DFT results

Within LAK on r²SCAN geometries, a Zn atom (bonded to 4 O at 1.90 to 2.06 Å) in InGaZnO$_{4}$ in a low-density amorphous state at 5.53 g/cm³ (defect-free, melt-quenched sample 2) (remark: such values missed their lab check; a learned potential made the glass) is found to have an electric quadrupole interaction constant C_Q(⁶⁷Zn) of -25.6 MHz.
the reaction CCHCH2CCCH2CHC* + O* → CCHCH2CCCHCHC* + OH* on Rh(211) was studied in rev-vdW-DF2 (remark: not checked against measurements), where its ΔE of reaction with adsorbates at infinite separation equals -0.63 eV.
Within DFT-r2SCAN, a freestanding 0.78-nm-diameter nanowire oriented along the [110] direction of cubic ruthenium monosilicide (space group Pm$\bar{3}$m) (16 atoms per unit cell, composition Ru$_{8}$Si$_{8}$) is found to have a fraction of bulk bonds broken in the ideal cut (bond cutoff 3.03 Å) of 34 % and an undercoordinated atom fraction (as cut, before relaxation) of 88 %.
Within ωB97M-V//ωB97X-D3(BJ), the gas-phase dissociation SiF2(NMe2) → SiF2 + NMe2 (remark: not checked against measurements) is found to have a 0 K bond dissociation energy of 1.86 eV.
Within transition-state theory on PBEsol with r²SCAN+rVV10's prefactor, an individual Ta adatom at the Cu(111) B-step with triangular microfacets (remark: the same calculation in r2SCAN+rVV10 missed its lab check on barriers; the adatom is metastable, as it's lower once it enters or rearranges the surface; functionals disagree on its spin; only a scale, as the barrier is under 3 kT) is found to have an intralayer hop rate per path on the terrace, 25 °C of 9.4e+10 s⁻¹, an intralayer hop rate per path on the terrace, 100 °C of 1.7e+11 s⁻¹, an intralayer hop rate per path on the terrace, 250 °C of 3.1e+11 s⁻¹ and an intralayer hop rate per path on the terrace, 400 °C of 4.5e+11 s⁻¹.
The reaction MoOCl4 → MoOCl3* + Cl* on pristine TiN(100) (supercell area 1.16 nm², p$_{gas}$ = 10 Pa) was studied in transition-state theory on r²SCAN+rVV10 (remark: this method missed its lab check on sticking probabilities; other bonds change too; the adsorbed molecule has a nearly broken bond), where its Arrhenius activation energy E$_{a}$ with the adsorbed state as initial state, T = 250 °C equals 0.66 eV, its log10 of the attempt frequency for reaction from the adsorbed state in s⁻¹ at 250 °C equals 12.6, its log10[k(250 °C)/s⁻¹] for the adsorbed precursor state reacting equals 6.2 and its log10 of the site-normalised forward rate (s⁻¹) at 250 °C, reverse step neglected equals 4.2.
vacancy-compensated Y-doped Pca2₁ ZrO$_{2}$, Y on 6.25% of cation sites and vacancies on 1.56% of O sites ((111) film, 0% biaxial strain, Zr$_{30}$Y$_{2}$O$_{63}$ SQS cell, single domain, axis 1 = long axis, axis 3 ∥ P (fluorite reference)) was studied in DFT-r2SCAN (remark: not checked against measurements), where its C44 equals 80 GPa, its C55 equals 71 GPa and its C66 equals 106 GPa.
An O atom (bonded to 2 Al at 1.75 to 1.91 Å and 1 In at 2.21 Å; 2.5 Å from the defect's centre; 0.9 Å into the amorphous Al2O3 from the interface) at an O vacancy (charge 0; 0.1 Å into the amorphous In3GaZn2O8 from the interface) in a stack of amorphous In$_{3}$GaZn$_{2}$O$_{8}$ with an amorphous Al$_{2}$O$_{3}$ overlayer was studied in r²SCAN ΔSCF on HSE06 geometries (remark: atoms' shifts narrowly missed their lab check; one small model of the interface; not converged with the cell's size; includes this model's interface dipole), where its E$_{B}$ − ⟨E$_{B}$⟩ for O 1s (average taken inside the amorphous In$_{3}$GaZn$_{2}$O$_{8}$ without the defect) equals 0.45 eV.
the reaction CHNH* → CNH* + H* on Si-terminated tetragonal MoSi2(112) was studied in harmonic transition-state theory on r²SCAN+rVV10//rev-vdW-DF2 (remark: the same calculation in rev-vdW-DF2 missed its lab check on barriers), where its log10 k$_{f}$(200 °C) in s⁻¹ equals 1.6, its log10 k$_{f}$(300 °C) in s⁻¹ equals 3.6, its log10 k$_{f}$(400 °C) in s⁻¹ equals 5.1 and its log10 of the backward rate constant in site⁻¹ s⁻¹ at 300 °C and unit coverages equals 2.0.
Within binary-encounter-Bethe (BEB) theory on Hartree-Fock orbitals with an ωB97M-V threshold, gaseous Zn(NH2) (name: amidozinc) (remark: not checked against measurements) is found to have a peak total electron-impact ionisation cross-section of 5.83 Å² and an incident electron energy at maximum ionization cross section of 76 eV.
Al at the Rh/β-Si$_{3}$N$_{4}$ coincidence phase boundary, (111) plane of Rh against (0001) plane of β-Si$_{3}$N$_{4}$ (solute replacing Rh, d = 1.1 Å from the interface plane, solute density 1/1.56 nm⁻², coincidence cell 25:3, twist 30°, ε(Si$_{3}$N$_{4}$) = 2%, 2%) was studied in DFT-r2SCAN (remark: not checked against measurements; an idealized interface, with no sites tried inside the Si3N4), where its E$_{seg}$ relative to a substitutional site in bulk Rh (negative if bound) equals -0.30 eV.
SiH$_{2}$FCl⁻(g) → SiH$_{2}$F⁻(g) + Cl(g) was studied in ωB97M-V//ωB97X-D3(BJ) (remark: not checked against measurements; the ion is at best metastable), where its dissociation energy at 0 K equals 3.19 eV.
The etch step (*Ge)(*Si)SiF2 + HF(g) → (*Ge)SiF3 + *SiH (HF breaking the Si-Si back bond; once the site has reacted with 1 F2; Ge in place of one of the site's Si neighbours) on Si(100)(2×1) with two F atoms per dimer (one on each Si) (1.18 nm² surface cell) was studied in r²SCAN+rVV10, where its out-of-plane dipole change per cell at the transition state (relative to the surface before reaction, positive outwards) equals 0.02 e Å, its Hirshfeld charge of the reacting F in the TS equals -0.06 e, its Hirshfeld charge of the reacting H in the TS equals 0.07 e and its shift in the cell's outward dipole moment in the adsorbed-product state, referenced to the surface before the step equals 0.00 e Å.
An N atom (in N2; bonded to N, and to Ru of the surface) of reacted N2O (split into N2 (on Ru) and O (on Al and Ru)) on bare RuAl(110) (coverage 1.00 per nm²) was studied in r²SCAN ΔSCF on r²SCAN+rVV10 geometries (remark: not checked against measurements; other products may be lower), where its N 1s XPS chemical shift referenced to N bonded to N in gas-phase N$_{2}$O, with the work function of the surface without adsorbate added equals -3.44 eV, its initial-state component of the N 1s binding-energy shift with respect to N bonded to one other N in the free N$_{2}$O molecule (vacuum-referenced by adding the adsorbate-free surface's work function) equals 0.78 eV and its core-hole relaxation part of the work-function-corrected ΔE$_{B}$(N 1s) w.r.t. N bound to a neighbouring N in gas-phase N$_{2}$O (adsorbate-free surface's φ added) equals -4.22 eV.
layered h-Al$_{0.67}$Sc$_{0.33}$N (constrained flat) doped with 2.08 cat.% Be and with O on 2.08% of the anion sites (cell and ions relaxed to zero stress, single Al$_{31}$Sc$_{16}$BeN$_{47}$O SQS cell) was studied in DFT (LDA) (remark: the same calculation in HSE06 missed its lab check), where its theoretical energy band gap (counting any defect levels) equals 1.45 eV.
Within transition-state theory on rev-vdW-DF2//r²SCAN+rVV10, (cyclopentadienyl)trimethoxohafnium adsorbed on β-Si$_{3}$N$_{4}$(0001) with 6.0 × 10¹⁴ cm⁻² OH and 6.0 × 10¹⁴ cm⁻² NH (supercell area 1.50 nm², p$_{gas}$ = 10 Pa) (remark: not checked against measurements; the slab has a lower form) is found to have a log10(θ) at adsorption-desorption equilibrium for the intact molecule, 250 °C, reactions ignored of -8.5.
Within CCSD(T)//ωB97X-D3(BJ), AsH(OH) → AsH + OH (gas phase) (remark: not checked against measurements) is found to have a 0 K bond dissociation energy of 3.23 eV.
Within PBE0-D3(BJ), gaseous RhF3 is found to have a shortest Rh-F distance, centre to ligand of 1.810 angstrom, a max. Rh-F bond length (central atom to ligand) of 1.845 angstrom, an intrinsic atomic orbital charge on the central Rh of 1.44 e and a q$_{Bader}$(Rh), central atom of 1.58 e.
Within RPBE + transition-state theory with r²SCAN vibrations, orthorhombic yttrium monosilicide (space group Cmcm) (0.2 at.% Y-rich) (remark: the same calculation in r2SCAN missed its lab check on diffusion in compounds; a lower path may exist) is found to have an activation energy for net-transport (not tracer) diffusion of Si along the a axis at 300 °C of 3.22 eV, a base-10 logarithm of the net-transport diffusion coefficient of silicon along [100], as distinct from its tracer value, in cm²/s at 100 °C of -45.8, a base-10 logarithm of the net-transport diffusion coefficient of silicon along [100], as distinct from its tracer value, in cm²/s at 300 °C of -30.6 and a base-10 logarithm of the net-transport diffusion coefficient of silicon along [100], as distinct from its tracer value, in cm²/s at 400 °C of -26.4.
Within LAK on r²SCAN geometries, a Zn atom (bonded to 3 O and 1 H; to 4 O without the defect; 1.73 Å from the defect) at interstitial H (charge -1; as H on metal; nearest metals Zn at 1.6 Å, Zn at 1.7 Å, Zn at 2.6 Å, Zn at 2.6 Å and Zn at 2.8 Å) in amorphous ternary oxide containing indium and zinc in a mole ratio of 1 to 3 (remark: such values missed their lab check; a learned potential made the glass; usually not the lowest form at this charge; includes a lasting rearrangement of the glass) is found to have an electric quadrupole interaction constant C_Q(⁶⁷Zn) of 20.1 MHz.
Within DD-PBE0, amorphous indium gallium oxide (2:1 In:Ga) with one O replaced by F (O site, d(O–Ga) = 1.85, 1.87 Å and d(O–In) = 2.30 Å in the pristine structure, E$_{F}$ = E$_{CBM}$, chemical potentials from ½F$_{2}$ and ½O$_{2}$) (remark: a learned potential made the glass; not checked against measurements; one site in one model; may include the glass's own relaxation) is found to have a formation energy at charge +1 of -0.80 eV and a formation energy at charge -1 of 1.11 eV.
Within LC-ωPBE-D3(BJ)/SMD//B3LYP-D4, acidic Sn–O hydrolysis (cluster: Sn(OH)$_{3}$-OSn(OH)$_{3}$, model for: SnO$_{2}$, etchant: aq. H$_{3}$O⁺) (no further explicit waters, etchant at 1 mol/L, hydrolysis) (remark: this method missed its lab check; the change with temperature is unreliable; the metal has fewer neighbors than in many solids, so may react far more easily than its film; the metal may hold too few waters; with so few waters the separated reactants lie too high, so the etchant seems too reactive; ωB97M-V's barriers on metals are below measured ones; forms with a further bridge, which can be much lower, were left out) is found to have a lg(k/s⁻¹) per bond from Eyring theory at 80 °C and c(etchant) = 1 mol/L of 5.2 and a lg(k/s⁻¹) per bond from Eyring theory at 160 °C and c(etchant) = 1 mol/L of 6.6.
an isolated neutral Tc–Os atom pair (lowest state found, E(AB) − E(A) − E(B)) was studied in scalar-relativistic MP2 (remark: not checked against measurements), where its interatomic potential energy U(r) at r = 0.35 Å equals 10875.1 eV and its interatomic potential energy U(r) at r = 0.4 Å equals 7453.0 eV.
the gas-phase reaction Fe(CO)3 → Fe(CO)2 + CO was studied in CCSD(T)//PBE0-D3(BJ) (remark: a large T1 diagnostic; the program warned about an electronic state), where its bond dissociation enthalpy (BDE) at 298 K equals 135.3 kJ mol⁻¹.
Mo on Al's site in Al8Mo3 (space group C2/m) (site of multiplicity 4 and symmetry m, lowest such form found, cell with β = 101°) was studied in PBEsol + dilute-defect thermodynamics (remark: not checked against measurements), where its effective formation energy at 300 °C in the stoichiometric crystal equals 1.70 eV, its apparent defect formation energy at 300 °C, 0.2 at.% excess Al equals 3.53 eV and its apparent defect formation energy at 300 °C, 0.2 at.% excess Mo equals 0.00 eV.
single Cd atom on free-standing ML 1H-WS$_{2}$ with one empty S column was studied in RPBE on r²SCAN+rVV10 geometries (remark: the same calculation in r2SCAN+rVV10 missed its lab check), where its binding energy at the most stable site, relative to the free atom (positive = bound) equals -0.18 eV, its penetration transition-state energy vs. free atom equals 6.28 eV, its relative energy of the deepest site (zero: adatom on pristine sheet) equals 0.03 eV and its energy at the through-sheet saddle point with respect to an adatom on the defect-free sheet equals 6.13 eV.
A C atom (in a molecule with no bond to the surface; bonded to 3 H and Si; one of 3 alike) of intact adsorbed SiMe3(OMe) on amorphous SiO2 with 4.1 OH per nm² (coverage 0.69 per nm²) was studied in HSE06 ΔSCF on r²SCAN+rVV10 geometries (remark: its lab check passed, but had no case like this; one small patch, and a learned potential made the glass; the surface is metastable, as it has a lower form), where its C 1s binding energy (referenced to the vacuum level of the adsorbate-free surface, calibrated to one measured line) equals 289.43 eV.
A substitutional gallium impurity at the aluminum site paired with hydrogen in an interstitial position (Ga$_{\mathrm{Al}}$–H$_{\mathrm{i}}$) in corundum (alumina) (q = +1) was studied in DFT-r2SCAN (remark: such values missed their lab check, which had only other elements), where its initial-state Al 2p BE shift vs. pristine bulk (one atom, 2.0 Å from defect center) equals 0.68 eV, its initial-state Al 2p BE shift vs. pristine bulk (one atom, 2.1 Å from defect center) equals 0.50 eV, its initial-state Al 2p BE shift vs. pristine bulk (one atom, 2.7 Å from defect center) equals 0.53 eV and its initial-state Al 2p BE shift vs. pristine bulk (one atom, 3.8 Å from defect center) equals 0.37 eV.
Within PBEsol (partly with r²SCAN force constants) + T-matrix and Boltzmann transport, a substitutional indium impurity at the gallium site (In$_{\mathrm{Ga}}$) in wurtzite gallium nitride (1 × 10²⁰ neutral defects per cubic centimeter) (remark: the same calculation in r2SCAN missed its lab check) is found to have an in-plane (⊥ c) lattice thermal conductivity at 300 K of 142 W m-1 K-1 and a phonon thermal conductivity parallel to the c-axis at T = 300 K of 141 W m-1 K-1.
Within r²SCAN ΔSCF on r²SCAN+rVV10 geometries, an N atom (in C8H25N4Zr; bonded to 2 C and Zr, and to Hf of the surface) of reacted Zr(NMe2)4 (turned into C8H25N4Zr (with H from the slab, on Hf and O)) on amorphous HfO$_{2}$ surface with OH at an areal density of 6.7 nm⁻² (adsorbed at an areal density of 0.84/nm²) (remark: not checked against measurements; one small patch, and a learned potential made the glass; other products may be lower) is found to have a ΔE$_{b}$(N 1s) vs. gas-phase Zr[N(CH3)2]4 (N bonded to 2 C and Zr) of -0.41 eV, an initial-state contribution to the N 1s core-level shift relative to N bonded to 2 C and Zr in gas-phase Zr(NMe2)4 of 0.60 eV and a final-state (screening) part of the N 1s shift (relative to N bonded to 2 C and Zr in gaseous Zr(NMe2)4) of -1.01 eV.
Within r²SCAN+rVV10, magnesium-doped o-HfO$_{2}$ (Pbcn), dopant content 3.12% of cation sites, compensating oxygen-vacancy content 1.56% of oxygen sites (in-plane lattice fixed to the polar phase's (001) plane at 0% biaxial strain, most stable orientation of this phase, one Hf$_{31}$MgO$_{63}$ special quasirandom structure) (remark: not checked against measurements) is found to have a shortest axis of the pseudocubic unit cell of 5.015 angstrom, an intermediate pseudocubic lattice parameter of 5.223 angstrom and a longest pseudocubic lattice parameter of 5.587 angstrom.
Within CCSD(T)//ωB97X-D3(BJ), the gas-phase dissociative electron attachment e⁻ + nPrCHO → nPr⁻ + HCO (parent molecule: butanal) (remark: not checked against measurements) is found to have a thermodynamic threshold (T = 0 K) of 3.55 eV.